[HSE06] SiO2 on Si(001) under 1.5% biaxial tensile strain, Si atom (bonded to 3 Si at 2.33 Å; 2.8 Å from the defect's centre; 8.5 Å into the Si from the other interface) at a Si vacancy (charge +1; spin moment 1 μB; 7.6 Å into the Si from the interface) in a stack (remark: one small model of the interface): IAO partial charge on Si in the ground state = 0.17 e
[HSE06] fully strained Si0.5Ge0.5 on Si(001), Si atom (bonded to 1 H at 1.57 Å, 2 Si at 2.33 Å and 1 Ge at 2.37 Å; bonded to the added H; 7.5 Å into the Si0.5Ge0.5 from the interface) at interstitial H (charge +1; 8.3 Å into the Si0.5Ge0.5 from the interface) in a stack (remark: one small model of the interface): IAO partial charge on Si in the ground state = 0.21 e
[HSE06] SiO2 on the (0001) and (000-1) surfaces of 4H-SiC, Si atom (bonded to 3 C at 1.80 to 1.81 Å; 2.4 Å from the defect's centre; 3.6 Å into the 4H-SiC from the interface at the Si face (0001) of 4H-SiC) at a C vacancy (charge +2; 1.3 Å into the 4H-SiC from the interface at the Si face (0001) of 4H-SiC) in a stack (remark: one small model of the interface; atoms move off their sites): IAO partial charge on Si in the ground state = 1.17 e
[HSE06] Si3N4 on polar Al0.25Ga0.75N surfaces, Si atom (bonded to 4 N at 1.69 to 1.81 Å; 1.7 Å from the defect's centre; 3.0 Å into the amorphous Si3N4 from the interface at the N face (000-1) of Al0.25Ga0.75N) at an N vacancy (charge +3; 4.0 Å into the amorphous Si3N4 from the interface at the N face (000-1) of Al0.25Ga0.75N) in a stack (remark: one small model of the interface): IAO partial charge on Si in the ground state = 1.51 e
[HSE06] HfO2/SiO2/Si0.75Ge0.25(001) (channel strained to Si), Si atom (bonded to 1 H at 1.48 Å, 2 Si at 2.35 Å and 1 Ge at 2.39 Å; bonded to the added H; 1.6 Å into the Si0.75Ge0.25 from the Si0.75Ge0.25/SiO2 interface at the channel's upper face) at a Si vacancy with added 2 H (charge -1; spin moment 1 μB; 2.5 Å into the Si0.75Ge0.25 from the Si0.75Ge0.25/SiO2 interface at the channel's upper face) in a stack (remark: one small model of the interface; the alloy is an ordered stand-in): IAO partial charge on Si in the ground state = -0.06 e
[HSE06] layer of SiO2 on top of Si3N4, Si atom (bonded to 1 O at 1.79 Å and 4 N at 1.79 to 2.00 Å; bonded to the added O; 3.2 Å into the amorphous Si3N4 from the interface) at interstitial O (charge -2; 2.6 Å into the amorphous Si3N4 from the interface) in a stack (remark: one small model of the interface): IAO partial charge on Si in the ground state = 1.49 e
[HSE06] Si0.75Ge0.25(110)/SiO2 heterostructure with the Si0.75Ge0.25 epitaxially strained to Si, Si atom (bonded to 4 O at 1.57 to 1.74 Å; 2.3 Å from the defect's centre; 2.3 Å into the amorphous SiO2 from the interface) at interstitial H (charge +1; 1.2 Å into the amorphous SiO2 from the interface) in a stack (remark: one small model of the interface): IAO partial charge on Si in the ground state = 1.84 e
[HSE06] Si4O5N2/Si(001) interface, Si atom (bonded to 1 O at 1.62 Å, 1 F at 1.66 Å and 2 Si at 2.31 to 2.35 Å; bonded to the added F; 1.1 Å into the Si from the interface) at a regular Si-Si bond with added F (charge +1; 0.9 Å into the Si from the interface) in a stack (remark: one small model of the interface): IAO partial charge on Si in the ground state = 1.07 e